Simulation summary

With PBEsol on r²SCAN+rVV10 geometries, we obtain for a free-standing (001) slab of monoclinic (P21/c) HfO2 with 6 cation layers (dopants in the second cation layer: 1 Ce for Hf in a bare 2×1 cell of 53 Å²) (remark: not checked against measurements) a solution energy (taking up fluorite CeO2 and giving off monoclinic HfO2) of 0.718 eV per Ce and a change on doping in the vacuum-level step (face near the dopants minus far face) of -0.01 eV.
With LDA on r²SCAN+rVV10 geometries, we obtain for a free-standing (001) film of 6 cation layers cut from monoclinic (P21/c) Hf0.5Zr0.5O2 (Hf and Zr in alternate planes, 2×1 cell, bare, doped with 1 Ce for Hf per 53 Å² cell, dopants in the middle layers) (remark: not checked against measurements) a solution energy (taking up fluorite CeO2 and giving off monoclinic HfO2) of 0.654 eV per Ce.